Computed values

compound; case; functional; remark; impurity segregation energy measured from its most stable position in bulk NiAl (negative if trapped) [eV]
interstitial O at the asymmetric 52.2° grain boundary (3 -4 0)/(2 -11 10) (Σ75) in CsCl-type NiAl; site ranked 1 of 141 from the most stable by a learned potential, 0.81 solute atoms per nm²; PBEsol; "not checked against measurements; may depend on the cell's size"; -1.95